Compound, Space group, Functional, Result
ScS, P63/mmc, r2SCAN+rVV10, density of states within about 0.4 eV of the Fermi energy 0.586 states/eV per atom
MnFeCo2Ni8, Fmm2, BEEF-vdW, density of states within about 0.4 eV of the Fermi energy 1.204 states/eV per atom; spin polarisation near the Fermi level -55.07 %; largest single-site spin moment (m_max) 3.189 μB; alloy formation enthalpy from the Pmm2 parent compounds FeCoNi4 and MnCoNi4 -1.128 meV per atom
COS, R3m, PET-OMat-S+D3(BJ) (machine-learned potential), frequency of the lowest Γ-point optical mode (negative values denote imaginary frequencies) 111.4 1/cm
TiMoSi4, F222, PBEsol, average volume per atom 14 A^3/atom